Computed values

[PBEsol] Ge3Sn (Fm-3m) (remark: doubtful): Fermi-surface average of v_F = 10.98 10⁵ m/s